Calculated properties

Compound  Symmetry  System  Functional  Result
niobium diboride  P6/mmm, hexagonal  vacancy-assisted La migration, substitutional on the Nb site, paired with V_Nb  r2SCAN  Bader charge of La (at the transition state) 1.23 e; magnetic moment of La (at the transition state) 0 μB; relaxation volume (at the transition state) 16.4 Å³; shortest La-B distance (at the transition state) 2.52 Å; shortest La-Nb distance (at the transition state) 3.09 Å
trimolybdenum silicide  Pm-3n, cubic  vacancy-assisted La migration, substitutional on the Mo site, paired with V_Mo  r2SCAN  Bader charge of La (in the lowest state) 1.05 e; magnetic moment of La (in the lowest state) 0 μB; relaxation volume (in the lowest state) 5.5 Å³; shortest La-Si distance (in the lowest state) 2.76 Å; shortest La-Mo distance (in the lowest state) 2.92 Å